| compound | space group | system | functional | remark | result |
|---|---|---|---|---|---|
| monoclinic C7H3F2N | P2_1/m | pressure: 4 GPa | r2SCAN+D3(BJ) | doubtful | me* 3.98 m₀ |
| W2Co2NiRh | C2 | - | HSE | - | electronic DOS in a window of about ±0.2 eV centered on the Fermi energy 0.541 states/eV per atom |
| C6H14O5 | C2 | at 4.5 GPa | DD-r2SCANH | - | calculated minimum vertical band gap 10.03 eV |
| rhombohedral RhNaF6 | R-3 | - | AM05 | doubtful: it includes the strain energy of another functional's geometry | enthalpy of formation -1.87 eV per atom |
| rhombohedral CdRh3La2 | R-3m | lattice parameters set to La2Rh3Zn values | GGA-PBEsol | - | C33 299.6 GPa; C44 44.92 GPa; polycrystalline Poisson's ratio ν (Hill average) 0.358; aggregate compressional wave velocity VP 4.641 km s⁻¹; polycrystalline transverse sound velocity 2.180 km s⁻¹; Debye temperature derived from elastic moduli 277.2 K |
| EuTaSe4 | C2/c | - | GGA-PBEsol | - | average distance from the Se site to its first coordination shell 2.537 Å |
| tetragonal Sr4Sb2O | I4mm | - | HSE | - | me* 0.24 m₀ |
| tetragonal PdRh5Fe2 | I4/mmm | - | BEEF-vdW | - | cell volume per atom 14.0 Å³ per atom |
| tetragonal ScZr2Mg2 | I4/mmm | - | GGA-PBEsol | - | enthalpy of formation 0.00 eV per atom |
| NiAs-type ZrTe | P63/mmc | - | WC | doubtful: it includes the strain energy of another functional's geometry | ΔE (vs. P-6m2 phase) 54.19 meV/atom |
| Nb4ZnC2As | P-6m2 | - | BEEF-vdW | - | enthalpy of formation -0.53 eV per atom |
| monoclinic Sn2Mg2SiO8 | C2/m | - | MACE-MPA-0 (machine-learned potential) | - | bulk modulus B 105 GPa |
| orthorhombic Al4N2AsSb | Pmm2 | -2% equibiaxial strain in (100) | r2SCAN-L | - | electronic DOS in a window of about ±0.2 eV centered on the Fermi energy 0.250 states/eV per atom |
| tetragonal Ir4MoHf5 | P4/mmm | - | SevenNet-l3i5 (machine-learned potential) | - | enthalpy of formation -0.79 eV per atom |
| tetragonal MoCrO6 | P4/mmm | - | revTPSS | - | electronic DOS in a window of about ±0.2 eV centered on the Fermi energy 0.487 states/eV per atom |
| Cu2HgSiSTe3 | Cm | - | GGA-PBEsol | - | lowest zone-center optical phonon frequency (negative if imaginary) 31.11 cm-1 |
| TaCo2 | Fd-3m | -4.5% uniaxial strain along [111], other dimensions held | HSE | - | electronic DOS in a window of about ±0.2 eV centered on the Fermi energy 0.481 states/eV per atom; spin polarization ratio near the Fermi energy 36.08 %; highest spin magnetic moment among all atomic sites 1.660 μ_B |
| triclinic PdCo3Fe | P-1 | P-1 chemical order, 75% hetero-pairs | GGA-PBEsol | - | cell volume per atom 11.5 Å³ per atom |
| monoclinic AuSr2AsO6 | C2/m | +1.5% equibiaxial strain in (010) | GGA-PBEsol | - | directionally averaged hole effective mass (harmonic mean) 3.204 m₀; elastic strain energy 3.515 meV/atom; average in-plane stress (σxx + σyy)/2 (tensile > 0) 3.044 GPa |
| monoclinic Al3Zn7 | C2/m | - | GGA-PBEsol | - | enthalpy of formation 0.03 eV per atom |
| RbLiZnTe2 | I-4m2 | - | r²SCAN | - | C33 36.31 GPa; C44 10.56 GPa; polycrystalline Poisson's ratio ν (Hill average) 0.254; aggregate compressional wave velocity VP 2.982 km s⁻¹; polycrystalline transverse sound velocity 1.712 km s⁻¹; Debye temperature derived from elastic moduli 182.5 K |
| hexagonal GaPdSc | P-62m | - | PET-OMat-S (machine-learned potential) | - | shear modulus (VRH average) 43.07 GPa; E_VRH 113.5 GPa; C11 171.8 GPa; C12 84.10 GPa; C13 81.75 GPa; C33 116.0 GPa |
| WPd2Pt | I4/mmm | +1.5% biaxial strain in the (001) plane | MS-B86bl | - | electronic DOS in a window of about ±0.2 eV centered on the Fermi energy 0.615 states/eV per atom; average vF 4.414 10⁵ m/s |
| Tl2MnSiS4 | I-42m | on the lattice of Tl2MnSiSe4 | HSE | - | calculated bandgap 1.54 eV |